{"compound": "CuFeI4", "space_group": "No. 82", "method": "r²SCAN+rVV10", "largest atomic magnetic moment [μ_B]": 3.65, "magnetization [T]": 0.00, "magnetic energy difference ΔE = E_other − E_FM (lowest-energy other order) [meV per magnetic atom]": -30}
{"compound": "SrGe4N6", "space_group": "No. 8", "method": "r2SCAN", "formation energy from the elements [eV/atom]": -0.35}
{"compound": "LuMgPt", "space_group": "No. 62", "method": "r2SCAN", "formation energy from the elements [eV/atom]": -1.02}
{"compound": "As3PO2S4", "space_group": "No. 2", "method": "r²SCAN+D4", "calculated VBM–CBM gap [eV]": 2.95}
{"compound": "LaEuAl2O6", "space_group": "No. 225", "method": "r2SCAN", "formation energy from the elements [eV/atom]": -3.43}
{"compound": "MnCuGe", "space_group": "Pnma", "method": "r2SCAN", "crystal density [g/cm3]": 7.47, "cohesion energy [eV/atom]": 3.78, "total DOS at the Fermi energy [per eV per atom]": 0.33}
{"compound": "LiGaSi2O6", "space_group": "C2", "system": "temperature: 1200", "method": "PET-MAD corrected by r²SCAN, by heating in classical dynamics", "lowest temperature at which the thermally averaged structure changes symmetry on heating in MD with a DFT-corrected force field [K]": 112}
{"compound": "CuSe2Br", "space_group": "No. 14", "method": "r²SCAN+D4", "net magnetization [μ_B/atom]": 0.00}